| Formula | Symmetry | System | Theory | Remark | Specific surface energy [J/m²] |
|---|---|---|---|---|---|
| cubic TlIn₇P₈(210) | F4̄3m, no. 216 | - | r2SCAN+rVV10 | - | 1.0 |
| cubic RhIrP(111) | F4̄3m, no. 216 | - | DFT (r2SCAN) | - | 1.9 |
| triclinic InGa₃Se₅(112̄) | P1, no. 1 | - | r2SCAN+rVV10 | - | 0.5 |
| pyrochlore Lu₂Mn₂O₇(331) | - | - | DFT (r2SCAN) | may be polar | 1.6 |
| tetragonal LuScTi₄Ni₈Pd₁₀(110) | P4/mmm, no. 123 | non-spin-polarized | DFT (r2SCAN) | - | 2.1 |
| CsMoTcO7 | Pma2 | (021) surface | r2SCAN+U+rVV10 | perhaps lowered by a distortion | 0.2 |
| triclinic SrCa(SO₄)₂(11̄1) | P1̄, no. 2 | - | DFT (r2SCAN) | - | 0.3 |
| orthorhombic CaAlRhO₄(110) | Pnma, no. 62 | - | DFT (r2SCAN) | - | 1.6 |
| tetragonal WMoB₂(110) | I4₁md, no. 109 | - | DFT (r2SCAN) | - | 2.7 |
| orthorhombic PbSiC₂(100) | Pna2₁, no. 33 | - | DFT (r2SCAN) | - | 0.9 |
| monoclinic KNaB₂Te₂O₁₀(110) | C2, no. 5 | - | DFT (r2SCAN) | - | 0.2 |
| antiperovskite Mg₃BiN(210) | - | - | DFT (r2SCAN) | - | 1.0 |